{"compound": "oxygen vacancy with incorporated nitrogen near the interface between amorphous SiO2 and the amorphous InGaZnO4 beneath it", "system": "at a depth of 3.1 Å in amorphous InGaZnO4 from interface 2", "method": "HSE06", "remark": "one site in one model; shallow levels aren't counted; the passivant doesn't stay bonded at the defect; includes a wider rearrangement of the stack; a more oxidized form may be more stable; its depth differs with its charge", "stable charge state at the VBM of amorphous InGaZnO4 [e]": 5, "charge state of lowest formation energy at the conduction band minimum of amorphous InGaZnO4 [e]": -1}
{"compound": "an Al vacancy near the interface of amorphous Al2O3 on amorphous InGaZnO4", "system": "1.8 Å into the amorphous Al2O3 from interface 1", "method": "HSE06", "remark": "one site in one model; shallow levels aren't counted; includes a wider rearrangement of the stack", "stable charge state at the VBM of amorphous InGaZnO4 [e]": 0.00, "charge state of lowest formation energy at the conduction band minimum of amorphous InGaZnO4 [e]": -3}
{"compound": "C substituting for O near the a-HfO2/a-InGaZnO4 interface", "system": "at a depth of 6.7 Å in amorphous InGaZnO4 from interface 1", "method": "TASK", "remark": "one site in one model; shallow levels aren't counted; includes a wider rearrangement of the stack", "stable charge state at the VBM of amorphous InGaZnO4 [e]": 6, "charge state of lowest formation energy at the conduction band minimum of amorphous InGaZnO4 [e]": 2}